## tetragonal ordered Pt2Ge0.5Si0.5 [P4/mmm, No. 123]
HSE06 hybrid DFT results
calculated band gap: 0.00 eV